Formula & Space group & Case & Theory & Remark & Result \\
\hline
cubic Cu$_{2}$TiAl & Fm$\bar{3}$m, no. 225 & - & HSE & not checked against measurements & ρ₀λ product (constant mean free path approximation) 11.5 ×10⁻¹⁶ Ω m² \\
the aqueous reaction Cl2 + SiH2(SiH3)2 → HCl + SiHCl(SiH3)2 & - & undissociated molecules at 1 mol/L in pure water, no explicit solvent & ωB97M-V/C-PCM//B3LYP-D4 & checked against only a few measurements & ΔG at 25 °C -268.1 kJ/mol \\
amorphous In-Zn oxide (In:Zn = 5:1) & - & In atom (bonded to 5 O at 2.03 to 2.43 Å), defect-free, quenched sample 1 & LAK on r²SCAN geometries & such values missed their lab check, which had only other elements; a learned potential made the glass & ¹¹⁵In quadrupolar coupling constant C_Q 233 MHz \\
cubic carbon & Fd$\bar{3}$m, no. 227 & substitutional Re (ReC), defect charge -1, concentration 1e20 cm⁻³, carrier-phonon scattering not included & PBEsol (partly with r²SCAN force constants) + T-matrix and Boltzmann transport & the same calculation in r2SCAN missed its lab check on dopants that give free carriers; from a small supercell, whose images affect the defect strongly & mode-averaged phonon-defect scattering rate at 4 THz with only the interatomic force constants (IFCs) perturbed 0.28 ns⁻¹; mode-averaged phonon-defect scattering rate at 6 THz with only the interatomic force constants (IFCs) perturbed 1.5 ns⁻¹; mode-averaged phonon-defect scattering rate at 8 THz with only the interatomic force constants (IFCs) perturbed 5.0 ns⁻¹; mode-averaged phonon-defect scattering rate at 12 THz with only the interatomic force constants (IFCs) perturbed 69 ns⁻¹; mode-averaged phonon-defect scattering rate at 16 THz with only the interatomic force constants (IFCs) perturbed 180 ns⁻¹; mode-averaged phonon-defect scattering rate at 24 THz with only the interatomic force constants (IFCs) perturbed 100 ns⁻¹ \\
isolated P⁰–Te⁰ atom pair & - & energies in the center-of-mass system, classical scattering by the repulsive branch of the lowest state identified & scalar-relativistic CCSD(T) & not checked against measurements & σ$_{m}$ at 100 eV 4.36 Å²; σ$_{m}$ at 300 eV 2.55 Å²; σ$_{m}$ at 1000 eV 1.31 Å² \\
AlN(0001) having three Al–NH$_{2}$ and one Al–NH$_{3}$ per four top-layer Al atoms, with 3.0 Al–NH$_{2}$ per nm² then converted to Al–Br & - & reaction NH2(surface) + HBr(g) → Br(surface) + NH3(g), periodic surface cell, 1.00 nm² in area & r²SCAN+rVV10 & not checked against measurements; a rebuilt layer, which a real surface needn't reach; the polar slab has an unscreened field & average reaction energy from zero to this coverage -0.88 eV; average ΔE of reaction over the coverage range from 1.0 per nm² to the present coverage -0.85 eV \\
gas-phase ion-pair formation e⁻ + MoCp2Br2 → MoCpBr2⁺ + Cp⁻ + e⁻ & - & - & r²SCAN-D4//ωB97X-D3(BJ) & not checked against measurements & thermochemical threshold at 0 K 7.76 eV \\
a-SiO$_{2}$ (4.1 OH/nm²) & - & O atom (in a molecule with no bond to the surface; bonded to H and C; accepting an H bond from O, donating an H bond to O) of intact adsorbed MeOH, adsorbed at a surface density of 0.69 × 10¹⁴ per cm² & r²SCAN on r²SCAN+rVV10 geometries & one small patch, and a learned potential made the glass; the surface is metastable, as it has a lower form & Bader charge on O in the ground state -1.22 e; Bader atomic charge q(O) in the core-hole final state, hole charge counted -0.90 e; core-hole-induced increase in the adsorbate's Bader electron count (overestimates CT) 0.12 \\
ZnO & P63mc & slip by 1/3[1-100] on (0001), in the glide set, under 3% compressive strain along the plane's normal, counting the work against that constant stress & HSE06 on r²SCAN geometries & not checked against measurements & unstable SFE with out-of-plane relaxation only 1196 mJ/m²; γ-surface energy at the full slip vector, atoms relaxed only perpendicular to the slip plane 106 mJ/m² \\
a-Ta$_{2}$O$_{5}$ (4.7 OH/nm²) & - & MoCl5 adsorbed on a full inhibitor layer of acetylacetone (enol) (bound by Hacac + OH* → C5H7O2* + H2O; 3.1 per nm²), 1.27 nm² of surface per supercell & optB88-vdW//r²SCAN+rVV10 & not checked against measurements; one patch of a glass that a learned potential made; the slab has a lower form & adsorption energy of the intact molecule, negative when bound -1.17 eV \\
the reaction N2H4* → 2 NH2* on Cu(111) & - & - & rev-vdW-DF2 & - & N–N distance at the transition state (breaking bond) 2.13 Å; imaginary frequency of the transition state (magnitude, rigid slab) 267 1/cm; net Bader charge of the adsorbate at the transition state -0.34 e; change in forward activation energy on including zero-point energy -0.17 eV \\
interstitial O$_{2}$ molecule in 3:2:1 amorphous In-Ga-Zn oxide (ratio In:Ga:Zn) & - & void-adjacent site where it sits as triplet O$_{2}$ in charge state 0, neither O bonded to a metal & DD-PBE0 & a learned potential made the glass; not checked against measurements, and a related check on crystals missed; one site in one model & (0/2-) transition level below the conduction band 0.63 eV; (0/1-) acceptor level below the conduction band 0.96 eV; (1-/2-) double acceptor level below the conduction band 0.29 eV \\
amorphous InGaZnO4 & - & In atom (with a share of the trapped electrons; neighbours O at 2.16, 2.18 and 2.32 Å; H at 2.12 Å; nearest metal Zn at 2.63 Å; 1.94 Å from the defect) at an O vacancy holding one H (charge -1; as H on metal; the missing O was bonded to 2 In and 1 Zn; nearest metals In at 1.9 Å, Zn at 2.2 Å, In at 2.2 Å, Ga at 3.3 Å and Ga at 3.6 Å) & r²SCAN & such values missed their lab check, which had only other elements; a learned potential made the glass; it may ionize in a larger cell; metals trap two of the electrons, and in HSE06 such forms are almost never as stable as charge +1; includes a lasting rearrangement of the glass & ¹¹⁵In quadrupolar coupling constant C_Q -374 MHz; EFG asymmetry parameter η 0.69 \\
MoI$_{3}$* on Si-terminated Mo$_{3}$Si(110) & - & - & rev-vdW-DF2 & this method missed its lab check on binding energies & ΔG of adsorption at 200 °C and a pressure of 10 Pa, harmonic adsorbate model -3.82 eV; ΔG of adsorption at 300 °C and a pressure of 10 Pa, harmonic adsorbate model -3.52 eV; ΔG of adsorption at 400 °C and a pressure of 10 Pa, harmonic adsorbate model -3.23 eV \\
w-AlN with 18.8% Zr and 6.25% compensating vacancies on the cation sublattice & - & unstressed, disorder represented by a single Al$_{36}$Zr$_{9}$N$_{48}$ quasirandom cell & r²SCAN+rVV10 & this method missed its lab check & ε∞ (E ⊥ c) 4.97; ε$_{∞}$ parallel to c 5.20 \\
the gas-phase reaction CoCp2 + Si(OH)(NH2)3 → Co(OSi(NH2)3)Cp + CpH & - & second reactant: a molecular model of a silanol on nitride; surface modeled: silicon nitride & ωB97X-D3(BJ) & the new group bends back onto the metal, which a surface may not allow; a ground state's spin is unsure & Co-O distance (new bond, first product) 1.92 Å; Mayer bond order (MBO) of the newly formed Co–O bond in the first product 0.67; net atomic charge of Co in the first product by Hirshfeld partitioning 0.34 e \\
otherwise bare Si(001)-(2×1) & - & reaction GeH2* → GeH* + H* (decomposition of an adsorbed fragment; the group's H moves to a surface Si atom that is two bonds from its site) bridging the two atoms of one dimer (Si and Si), slab model with a 2.36 nm² lateral cell & HSE06-D3(BJ)//r²SCAN+rVV10 & r2SCAN+rVV10 missed its lab check on barriers; the path was followed in a higher electronic state & forward activation energy 0.92 eV; reverse barrier height E$_{b}$,rev 1.19 eV \\
reaction 14/3 RhAl(s) + [RhCl(PF3)2]2(g) → 2/3 AlCl3(s) + 4 AlF3(s) + 28/9 Rh2P(s) + 4/9 RhP2(s) & - & - & rev-vdW-DF2 & this method missed its lab check, putting depositions too far uphill & electronic contribution to the reaction energy -19.89 eV; Gibbs free energy of reaction at 200 °C and 1 bar partial pressure of each gas -18.07 eV; Gibbs free energy of reaction at 300 °C and 1 bar partial pressure of each gas -17.69 eV; Gibbs free energy of reaction at 400 °C and 1 bar partial pressure of each gas -17.31 eV \\
amorphous In-Ga-Zn oxide (In:Ga:Zn = 1:1:2) & - & O atom (neighbours Ga at 1.86 Å (which has 4 O), Zn at 1.91 Å (4 O), In at 2.13 Å (3 O); 3.41 Å from the defect) at an O vacancy (charge 0; the missing O was bonded to 1 In, 1 Ga and 2 Zn; nearest metals In at 1.5 Å, Zn at 2.2 Å, Zn at 2.3 Å, Ga at 2.7 Å and Zn at 3.5 Å), 1 eV broadening, energy scale calibrated to ZnO's measured peak & LAK with a full core hole on r²SCAN geometries & not checked against measurements; a learned potential made the glass & oxygen K-edge photoabsorption cross section at peak 1 of 5 1.01 Mb; oxygen K-edge photoabsorption cross section at peak 2 of 5 1.01 Mb; O K-edge XAS peak height (absolute cross section, 3rd of 5 peaks) 1.01 Mb; cross section at the 4th of 5 maxima in the O K-edge XANES 0.42 Mb; cross section at the 5th of 5 maxima in the O K-edge XANES 0.41 Mb \\
wurtzite GaN with Mg on 33.3% of the cation sites and Nb on 16.7% of the cation sites & - & stress-free, one quasi-random Ga24Mg16Nb8N48 cell, uniform polarization reversal through the layered hexagonal structure & GGA-PBEsol & not checked against measurements & barrier height for polarization switching 102.5 meV per formula unit; energy of the switched state referenced to the as-built state, dopants staying on the same sites -7.1 meV per formula unit; half of the polarisation reversal 2P_s along the c-axis 117.5 μC cm⁻² \\
t-ZrO$_{2}$ (P42/nmc) & - & pinned to the (011) surface mesh of the polar phase at -1% biaxial strain, own lowest-energy film orientation & LDA & the same calculation in r2SCAN+rVV10 missed its lab check & mean static k value at fixed strain 42.2; static relative permittivity perpendicular to the film plane, strain held fixed, 4-fold axis lying in the plane 62.8; lowest principal static dielectric constant at constant strain 19.8; intermediate principal low-frequency dielectric constant at constant strain, ionic plus electronic 44.1; largest principal static ε$_{r}$ at constant strain 62.8 \\
a (100) superlattice of rutile TiO2 and GeO2 & - & 2 and 1 cation planes in turn, stress-free & LDA & not checked against measurements & excess energy over the rutile end members, 0.667 TiO$_{2}$ + 0.333 GeO$_{2}$ 0.2 meV per formula unit \\
As in place of one Si atom in the top plane of the Si/Ti-terminated C54-TiSi2(131) surface & - & unit cell with a < b < c & rev-vdW-DF2 & - & As z-coordinate relative to the top atoms of the clean slab (positive towards vacuum) 0.21 Å; displacement Δr of As from its nominal lattice site 0.22 Å; shortest As–Ti distance 2.54 Å; shortest As–Si distance 2.61 Å; As Bader charge -0.87 e; maximum host-atom displacement 0.18 Å \\
Pt(111), with a quarter layer of O in fcc hollows (2×2) & - & etch step HBr(g) → Br (on 1 Pt) + H (on 1 O) (HBr splitting its H-Br bond, starting over Pt and O), 1.07 nm² cell & r²SCAN+rVV10 & not checked against measurements; its electronic state is in doubt & adsorption energy before reaction (negative if bound) -0.59 eV; reaction energy referenced to the separated reactants -1.31 eV \\
gas-phase reaction e + ReO$_{3}$H → ReO$_{3}$ + H⁺ + 2e & - & - & PBE0-D3(BJ)//ωB97X-D3(BJ) & not checked against measurements & thermochemical threshold at 0 K 17.02 eV \\
hexagonal Au$_{2}$InGa$_{2}$ & P6$_{3}$/mmc, no. 194 & (10$\bar{1}$0)-oriented single crystal, current in the (10$\bar{1}$0) plane at 90° to [$\bar{1}$2$\bar{1}$0], completely diffuse boundary scattering at the surfaces & r²SCAN + a Boltzmann size-effect model & not checked against measurements; its bulk resistivity comes from a calculation that missed its lab check & line resistivity at 295 K (5 nm CD, aspect ratio 1) 77.2 μΩ cm; line resistivity at 295 K (10 nm CD, aspect ratio 1) 48.4 μΩ cm; line resistivity at 295 K (20 nm CD, aspect ratio 1) 33.9 μΩ cm \\
perovskite SrTiO$_{3}$:Sn (5 Sn_Ti per 8 f.u.) & - & one stress-free quasi-random supercell, space group: P1, pseudocubic axes: a ≤ b ≤ c, single domain, temperature: 0 K, strain: fixed & LDA & not checked against measurements; seems to include a switch that may be irreversible; the cell is polar, so this may be a frozen ferroelectric's response; omits the quantum motion that keeps real SrTiO3 non-polar & dielectric constant along b between fields of ±1 MV/cm 86.2; ΔP$_{b}$ at 1 MV/cm (stiffer polarity) 2.98 μC cm⁻²; stored energy density ∫E dP from 0 to 1 MV/cm along b, on the stiffer side of the P–E curve 1.40 J/cm³; ΔP$_{b}$ from 0 to 1 MV/cm (E ∥ b, softer sense) 12.10 μC cm⁻²; b-axis energy storage density (ESD) at 1 MV/cm in the softer sense 3.13 J/cm³ \\
Si-substituted Pca2₁ Hf$_{0.5}$Zr$_{0.5}$O$_{2}$, 9.38% of cation sites & - & stress-free, one Zr$_{15}$Hf$_{14}$Si$_{3}$O$_{64}$ SQS, monodomain, 1 = long axis, 3 = polarization direction with fluorite as the nonpolar reference & r²SCAN+rVV10 & not checked against measurements; functionals disagree widely & effective piezoelectric coefficient d33,f of a clamped film along c -11.51 pm/V \\
N⁺ + NCC⁻ ion-pair channel of gas-phase C$_{2}$N$_{2}$ under electron impact & - & parent molecule: cyanogen & B2GP-PLYP-D3(BJ)//ωB97X-D3(BJ) & not checked against measurements & thermochemical threshold at 0 K 20.47 eV \\
wurtzite AlN with Sc on 27.1% of the cation sites & - & (0001) film at -1% biaxial strain, one quasi-random Al35Sc13N48 cell & r²SCAN & the same calculation in r2SCAN+rVV10 missed its lab check & ε∞ (E ⊥ c) 4.80; ε$_{∞}$ parallel to c 5.01 \\
wurtzite AlN with B on 8.33% of the cation sites, with the dopants confined to every second basal plane & - & stress-free, Al44B4N48 cell, uniform polarization reversal through the layered hexagonal structure & r²SCAN+rVV10 & - & volume per cation at the transition state 19.01 Å3; transition-state c/a ratio 1.305; calculated bandgap (at the transition state) 4.04 eV \\
dissociative electron capture by gaseous PClBr$_{2}$ to give PBr$_{2}$⁻ and atomic chlorine & - & - & CCSD(T)//ωB97X-D3(BJ) & not checked against measurements & thermochemical threshold at 0 K 1.28 eV \\